Computed values

Crystal  System  Method  Remark  Vibration angle of the defect's Al atom from a ⟨110⟩ direction [deg]
cubic yttria  ($\mathrm{Al_{Y}}$–$\mathrm{O_{i}}$) defect complex, charge +2, C1 symmetry, local vibrational mode: the 3rd highest of 3  r²SCAN  may lie within the host's longitudinal optical band  3